Calculated properties

With DFT-r2SCAN, we obtain for lithium at an interstitial site (Li_i) in tantalum(III) nitride in P-6m2 (remark: not checked against measurements; a structure wasn't relaxed in its final electronic state) a Li defect formation energy (reference: elemental bulk Li) of 3.18 eV.
With DFT-r2SCAN, we obtain for WC in P-6m2 (WC-type structure, under a constant hydrostatic pressure of 8 GPa, in tension along [0001], other stresses relaxed, stress and strain counted from the hydrostatic state) a transverse strain along [2-1-10] at 1% tensile strain of -0.2 %, a transverse strain along [2-1-10] at 2.5% tensile strain of -0.5 %, a transverse strain along [2-1-10] at 5% tensile strain of -0.8 %, a transverse strain along [2-1-10] at 7.5% tensile strain of -1.2 %, a transverse strain along [2-1-10] at 10% tensile strain of -1.6 % and a transverse strain along [2-1-10] at 12.5% tensile strain of -1.9 %.